First-principles data

V4MoAl (space group P4/mmm), at 2 GPa; HSE06; theoretical band gap 0.00 eV
trigonal LaZrPd2Sb2 (space group P-3m1, No. 164); r2SCAN+SOC (remark: doubtful: the average over energy may be far from the value at the Fermi level itself, and can even change the other way); density of states within about 0.2 eV of the Fermi level 0.512 states/eV per atom
monoclinic Ca2Cu4Te3Se (space group Cm, No. 8); SevenNet-l3i5 (machine-learned potential); volume 23.2 Å³ per atom
LiCaTeI (space group R3m); PBEsol; energy of formation -1.31 eV per atom
trigonal Sr3SSe2 (space group P-3m1, No. 164), pressure: 1 GPa; r2SCAN+D3(BJ); static permittivity 9.9
monoclinic ZnSiPAs (space group Cc, No. 9); MACE-MPA-0 (machine-learned potential); volume 20.8 Å³ per atom
rhombohedral Ge2Sn2S3Se (space group R3m, No. 160), +3.38% shear deformation between [1-100] and [0001]; PBEsol (remark: without LO-TO splitting); top optical phonon 246 cm⁻¹
orthorhombic ReFeB2 (space group Amm2, No. 38), same cell size and shape as MnFeB2; HSE06 (remark: doubtful; without LO-TO splitting); top optical phonon 841 cm⁻¹
trigonal Mo3RuN4 (space group P-3m1, No. 164); r2SCAN-L; density of states within about 0.2 eV of the Fermi level 0.674 states/eV per atom
LaCaNi4In2 (space group P-6m2); HSE06; density of states within about 0.2 eV of the Fermi level 0.514 states/eV per atom
Co2SiGe2 (space group P-3m1); SevenNet-l3i5 (machine-learned potential); shear modulus (Hill average) 35.11 GPa; Young's modulus (Hill average) 97.29 GPa; elastic constant C11 202.1 GPa; elastic constant C12 126.7 GPa; elastic constant C13 107.8 GPa; elastic constant C33 188.2 GPa
orthorhombic zirconium monogermanide (space group Cmcm, No. 63); HSE06 (remark: without LO-TO splitting); top optical phonon 257 cm⁻¹
orthorhombic Na2AuAs (space group Cmcm, No. 63); WC (remark: doubtful: it includes the strain energy of another functional's geometry); energy of formation -0.45 eV per atom
orthorhombic SrCu3O4 (space group Cmmm, No. 65), under uniaxial strain of -1% in the [010] direction; TM; net moment 0.00 μB per atom
trigonal MgDyAlPb2 (space group P3m1, No. 156); PET-OMat-S (machine-learned potential); shear modulus (Hill average) 20.18 GPa; Young's modulus (Hill average) 53.02 GPa; elastic constant C11 76.72 GPa; elastic constant C12 33.60 GPa; elastic constant C13 32.36 GPa; elastic constant C33 76.68 GPa
rhombohedral In3Ga2Al2As7 (space group R3m, No. 160); PET-OMat-S+D3(BJ) (machine-learned potential) (remark: without LO-TO splitting); top optical phonon 366 cm⁻¹
tetragonal Zn2SnSiN4 (space group I-4, No. 82), biaxially strained by +2% in the (001) plane, cell otherwise fixed; PBEsol (remark: without LO-TO splitting); top optical phonon 744 cm⁻¹
orthorhombic strontium orthogermanate (space group Ama2, No. 40), (010) biaxial strain, ε = -1%; SevenNet-l3i5 (machine-learned potential); energy relative to the unstrained cell 0.910 meV/atom; mean in-plane stress, positive in tension -0.913 GPa
tetragonal InGa2P2As (space group I-4m2, No. 119); PBEsol; hole mass (harmonic mean over directions) 0.127 m_e; shear modulus (Hill average) 41.45 GPa; Young's modulus (Hill average) 104.6 GPa; elastic constant C11 135.9 GPa; elastic constant C12 28.29 GPa
orthorhombic Pt4AgTiCu4 (space group Pmmm, No. 47); HSE06; volume 14.1 Å³ per atom
tetragonal CoCu2SiSe4 (space group I-42m, No. 121); BEEF-vdW (remark: not the ground state); energy of formation -0.23 eV per atom
CsNaLiAs (space group R3m); PBEsol (remark: without LO-TO splitting); top optical phonon 311 cm⁻¹
Ti2ZrC3 (space group Immm); HSE06; theoretical band gap 0.00 eV
tetragonal LaNiCuSi2 (space group I-4m2, No. 119); r2SCAN; density 6.345 g/cm³; mean distance to the nearest neighbour 2.539 Å; lattice constant a 4.134 Å; lattice constant c 9.717 Å; mean distance from the La site to its 16 nearest neighbours 3.185 Å
cubic MgTiRuIr (space group F-43m, No. 216); LDA; volume 14.0 Å³ per atom
orthorhombic caesium nitrate (space group Pmmn, No. 59), (100) biaxial strain, ε = +2%; r2SCAN; theoretical smallest direct gap 3.722 eV
tetragonal Ba2Ca6Zn3Ag (space group I4mm, No. 107); PBEsol; bulk modulus 24 GPa
hexagonal SrCo2Al3 (space group P6/mmm, No. 191); HSE06; bulk modulus 99 GPa
monoclinic HfZrBr8 (space group P2, No. 3); MACE-MPA-0+D3(BJ) (machine-learned potential); energy of formation -1.72 eV per atom
zircon-type lutetium vanadate, (001) biaxial strain, ε = +2.4%; SevenNet-0+D3(BJ) (machine-learned potential); lowest optical phonon at the zone centre (negative if imaginary) 88.75 cm⁻¹
rhombohedral Zr5SiN8 (space group R-3m, No. 166); HSE06; density 5.616 g/cm³; mean distance to the nearest neighbour 2.040 Å; lattice constant a 6.384 Å; lattice constant c 14.98 Å; mean distance from Si to its 4 nearest neighbours 2.015 Å; mean distance from Zr to its 4 nearest neighbours 2.142 Å
Pt3Pd (space group Pm-3m); BEEF-vdW; lowest optical phonon at the zone centre (negative if imaginary) 114.3 cm⁻¹